Compound & Space group & Case & Theory & Remark & Result \\
\hline
VBr2I & Cmcm & neutral vanadium-site vacancy (v_V), 32-site supercell & HSE06+D3(BJ) & - & average DOS within approximately ±0.4 eV of the Fermi level 0.189 states/eV per atom; spin polarisation near the Fermi level 60.53 %; total spin moment per cell 11 μB; maximum spin magnetic moment on a single atom 1.951 μB \\
GaCuV2 & P21/m & (010) facet, 4.7 Å thick film & PET-MAD-S 1.6 (machine-learned potential) & - & surface energy σ 2.10 J/m^2 \\
Mg4La2PtPd & Amm2 & - & OFR2 & - & average DOS within approximately ±0.4 eV of the Fermi level 0.581 states/eV per atom \\
AuV & P21/m & (010) facet, 5.5 Å thick film & HSEsol+SOC & - & electron work function 4.30 eV \\
NiCoRu & C2/m & (100) facet, 5.2 Å thick film & r2SCAN & - & magnetization M 1.15 Bohr magnetons per atom \\
PdSrF6 & R-3m & - & SevenNet-l3i5 (machine-learned potential) & - & bulk modulus 50 GPa \\
SnGe10Si & P3m1 & neutral Si-site vacancy (VSi), 48-atom simulation cell, with respect to the elemental phases & BEEF-vdW & doubtful: it includes the strain energy of another functional's geometry & defect formation enthalpy ΔHf 1.35 eV \\
ordered In0.875Ga0.125As0.625Sb0.375 & R3m & neutral As interstitial (As_i), 48-site supercell & r2SCAN & - & maximum change in position of a host atom 1.843 Å \\